First-principles data

[GW (G0W0@PBE)] C₇H₃F₂N (P2₁/m, no. 11): calculated band gap = 5.92 eV
[PBEsol+DMFT] CaRuPtSi₂ (I4̄m2, no. 119): calculated band gap = 0.00 eV